amorphous Si₃N₄ bearing 4.3 fluorine atoms and 4.3 NH groups per square nanometer, reaction HfCl4 → HfCl3* + Cl* (opening one of the surface's Si-N bonds), slab cell with a surface area of 1.16 nm²
functional: r2SCAN+rVV10
remark: its edge-sharing tetrahedra may be unusually reactive; one patch of a glass that a learned potential made; the slab has a lower form
length of the new Hf-N bond in the product: 2.03 Å
length of the new Cl-Si bond in the product: 2.07 Å